Simulation summary

RbAlSe2O8 (P-3m1) | DFT-r2SCAN | atomic volume: 15.9 Å³ per atom
calcium platinum chloride (CaPtCl6) (C2/c) | r²SCAN+SOC | spin-orbit-induced spin splitting in the valence band: 0.00 meV | spin-splitting parameter α of the valence band: 0.00 eV Å | spin-orbit-induced spin splitting in the conduction band: 0.00 meV | conduction-band spin-splitting coefficient α: 0.00 eV Å
SrLaAuSe2S (Cmcm) | r²SCAN+rVV10 | bulk modulus: 55 GPa
Sc4Ru2PdZn intermetallic (R-3m), 99Ru Mössbauer spectrum | DFT-r2SCAN | Ru isomer shift relative to Ru metal: 0.06 mm/s | Ru quadrupole coupling constant: -0.10 mm/s | main component Vzz of the EFG tensor at Ru: -1.32 ×10²¹ V/m² | η of the EFG at Ru: 0.00